DFT results

- CaHfLi2Sn4 [No. 123]: PET-OMAD-S (machine-learned potential) formation enthalpy -0.46 eV atom⁻¹
- MnFePtPd5 [No. 47]: GGA-PBEsol (remark: doubtful) formation enthalpy -0.17 eV atom⁻¹
- Ga2AlAs3 [No. 20]: r²SCAN+D3(BJ) (remark: doubtful: it includes the strain energy of another functional's geometry) formation enthalpy -0.48 eV atom⁻¹
- Y2LuScO6 [R3], R3 order with 23% unlike pairs: GGA-PBE E_rel (reference: R3 ordering, 100% unlike pairs) 13.46 meV/atom